With r²SCAN, we obtain for the bcc Mo(110) / L12 Ni3Si(111) junction (listed from the bottom up, matched at 12:4 surface cells, strained by up to 2.5%, each crystal's close-packed rows turned from the last one's by 7°) (remark: this method missed its lab check; an idealized interface; it has moments that may be an artifact) a W_a for Ni3Si over Mo of 4.31 J/m^2.
With r2SCAN+rVV10, we obtain for the coincidence interface of Al3Sc(111) with two sheets of graphene (commensurate 3:16 surface cells, θ = 30°, ε(graphene) = 1.8%, 1.8%) (remark: the same calculation in r2SCAN missed its lab check; an idealized interface) an adhesion energy of 0.34 J/m^2.
With RPBE, we obtain for the coincidence interface of W(110) with N-terminated TiN(111) (lattices matched 14:13 by surface cells, in-plane rotation 0.8°, TiN lattice strained to fit by 0.8% and -2.2%) (remark: the same calculation in r2SCAN missed its lab check; an idealized interface) an adhesion energy of 3.82 J/m^2 and a W_sep for adhesive failure, both faces keeping their interfacial atoms of 4.11 J/m^2.
Calculations on the fcc Rh(111) / CsCl-type RhAl(110) junction (listed from the bottom up, matched at 10:5 surface cells, strained by up to 2.4%, close-packed rows parallel) with r²SCAN (remark: this method missed its lab check; an idealized interface; it has moments that may be an artifact) yield a W_a for RhAl over Rh of 3.86 J/m^2.
Calculations on the fcc Ir(111) / 3 atomic planes of Ta-terminated rock-salt TaN(111) / fcc Ir(111) junction (listed from the bottom up, matched at 4:3:4 surface cells, strained by up to 0.7%, each crystal's close-packed rows turned from the last one's by 30° then 30°, the two leads aligned) with RPBE (remark: the same calculation in r2SCAN missed its lab check; an idealized interface) yield a W_ad between the TaN and the upper Ir of 5.37 J/m^2.
With GGA-PBEsol, we obtain for the coincidence interface of Al-terminated θ-CuAl2(001) with N-terminated WC-type TaN(0001) (lattices matched 3:15 by surface cells, in-plane rotation 15°, TaN lattice strained to fit by 0.1% and -3.7%) (remark: the same calculation in r2SCAN missed its lab check; an idealized interface; the partner is strained, as a thick film wouldn't be; a lower structure may exist; the parted face is only metastable) an adhesion energy of 4.76 J/m^2 and a W_sep for adhesive failure, both faces keeping their interfacial atoms of 5.30 J/m^2.
Calculations on the Rh/TiN/Rh via interface, fcc Rh(111) on both sides, with 4 atomic planes of rock-salt TiN(001) (films in order from the bottom, supercell of 16/11/16 surface cells, strained ≤ 1.6% to match, close-packed rows of each film at 4° then 4° to those of the film below, lower and upper leads as twin variants) with GGA-PBEsol (remark: the same calculation in r2SCAN missed its lab check; an idealized interface) yield a W_ad between the TiN and the upper Rh of 2.25 J/m^2.
Calculations on the bcc V(110) / bcc Mo(110) junction (bottom layer first, strain at most 2.8%, close-packed rows parallel) with r²SCAN (remark: this method missed its lab check; an idealized interface) yield a W_ad of the V/Mo interface with V below of 5.81 J/m^2.
Calculations on the fcc Cu(001) / Ni-terminated CsCl-type NiAl(001) junction (bottom-up sequence, lattice matching 5:4 (surface cells), largest strain 0.7%, in-plane rotation of close-packed rows 27° per successive crystal) with GGA-PBEsol (remark: the same calculation in r2SCAN missed its lab check; an idealized interface) yield a W_a for NiAl over Cu of 3.11 J/m^2.
With RPBE, we obtain for the fcc Ir(111) / Rh2Si-terminated MnP-type RhSi(101) junction (listed from the bottom up, matched at 12:3 surface cells, strained by up to 1.8%, close-packed rows parallel) (remark: the same calculation in r2SCAN missed its lab check; an idealized interface) a W_a for RhSi over Ir of 2.94 J/m^2.
Calculations on the bcc W(110) / L10 TiAl(101) junction (ordered bottom → top, 12:6 lateral supercell, strained ≤2.4%, close-packed directions in parallel) with GGA-PBEsol (remark: the same calculation in r2SCAN missed its lab check; an idealized interface) yield a W_a for TiAl over W of 4.89 J/m^2.
With RPBE, we obtain for the coincidence interface of Ru(0001) with N-terminated WC-type TaN(0001) (lattices matched 16:13 by surface cells, in-plane rotation 13.9°, TaN lattice strained to fit by 2.2% and 2.2%) (remark: the same calculation in r2SCAN missed its lab check; an idealized interface; the parted face is only metastable) an adhesion energy of 2.12 J/m^2.
Calculations on 7 atomic planes of hcp Ti(0001) sandwiched between two fcc Cu(111) electrodes (films in order from the bottom, supercell of 4/3/4 surface cells, strained ≤ 0.4% to match, close-packed rows of each film at 30° then 30° to those of the film below, lower and upper leads as twin variants) with GGA-PBEsol (remark: the same calculation in r2SCAN missed its lab check; an idealized interface) yield a work of adhesion between the Ti and the upper Cu of 3.66 J/m^2.
Calculations on the fcc Ir(111) / C54 TiSi2(001) junction (listed from the bottom up, matched at 3:1 surface cells, strained by up to 0.7%, close-packed rows parallel, with a the shortest axis and c the longest) with GGA-PBEsol (remark: the same calculation in r2SCAN missed its lab check; an idealized interface) yield a W_a for TiSi2 over Ir of 5.32 J/m^2.
With RPBE, we obtain for the fcc Cu(111) / fluorite AuAl2(110) junction (bottom-up sequence, lattice matching 14:3 (surface cells), largest strain 1.5%, in-plane rotation of close-packed rows 4° per successive crystal) (remark: the same calculation in r2SCAN missed its lab check; an idealized interface) a W_a for AuAl2 over Cu of 1.87 J/m^2.
With GGA-PBEsol, we obtain for the bcc Mo(110) / 4 atomic planes of hcp Ti(0001) / fcc Cu(111) junction (bottom layer first, near-coincidence cell with 10, 9 and 12 surface unit cells, strain no more than 1.9%, twist angles between neighbouring crystals' close-packed directions θ_1 = 0°, θ_2 = 29°) (remark: the same calculation in r2SCAN missed its lab check; an idealized interface) a work of adhesion (between the lower Mo and the Ti) of 5.09 J/m² and a work of adhesion between the Ti and the upper Cu of 3.61 J/m^2.
Calculations on the L10 TiAl(101) / 4 atomic planes of hcp Ru(0001) / L10 TiAl(101) junction (aligned leads, parallel close-packed directions, layers given bottom to top with 2, 4 and 2 surface cells, strained no more than 2.7%) with r²SCAN (remark: this method missed its lab check; an idealized interface) yield a W_ad of the Ru/upper TiAl interface of 4.95 J/m^2.
Calculations on the structure consisting of two bcc W(110) leads separated by 2 monolayers of bcc Mo(110) (bottom layer first, strain at most 0.4%, close-packed rows parallel) with r²SCAN (remark: this method missed its lab check; an idealized interface) yield a work of adhesion between the Mo and the upper W of 6.60 J/m^2.
With GGA-PBEsol, we obtain for the N-terminated rock-salt TiN(111) / fcc Ir(111) junction (listed from the bottom up, matched at 13:16 surface cells, strained by up to 0.4%, each crystal's close-packed rows turned from the last one's by 14°) (remark: the same calculation in r2SCAN missed its lab check; an idealized interface) an adhesion energy of iridium on TiN of 2.22 J/m^2.
With r2SCAN+rVV10, we obtain for the fcc Cu(111) / one sheet of graphene / fcc Cu(111) junction (listed from the bottom up, strained by up to 1.3%, close-packed rows parallel, the two leads aligned, taking the sheet's zigzag rows) (remark: the same calculation in r2SCAN missed its lab check; an idealized interface) a work of adhesion (between the graphene and the upper Cu) of 0.52 J/m².
Calculations on the hcp Ru(0001) / D019 Al3Y(0001) junction (bottom-up sequence, lattice matching 16:3 (surface cells), largest strain 0.4%, in-plane rotation of close-packed rows 30° per successive crystal) with r²SCAN (remark: this method missed its lab check; an idealized interface) yield a W_a for Al3Y over Ru of 3.72 J/m^2.
Calculations on the MnP-type NiSi(010) / C11b WSi2(110) junction (bottom-up sequence, lattice matching 5:8 (surface cells), largest strain 2.2%, in-plane rotation of close-packed rows 2° per successive crystal) with GGA-PBEsol (remark: the same calculation in r2SCAN missed its lab check; an idealized interface) yield a W_ad (WSi2 on NiSi) of 3.50 J/m^2.
Calculations on the MnP-type NiSi(010) / CsCl-type RhAl(110) junction (bottom-up sequence, lattice matching 4:9 (surface cells), largest strain 2.1%, in-plane rotation of close-packed rows 9° per successive crystal) with RPBE (remark: the same calculation in r2SCAN missed its lab check; an idealized interface) yield a W_ad (RhAl on NiSi) of 2.45 J/m^2.
With r²SCAN, we obtain for the bcc W(110) / CsCl-type RuAl(110) junction (listed from the bottom up, matched at 11:6 surface cells, strained by up to 0.9%, each crystal's close-packed rows turned from the last one's by 9°) (remark: this method missed its lab check; an idealized interface; it has moments that may be an artifact) a W_a for RuAl over W of 4.83 J/m^2.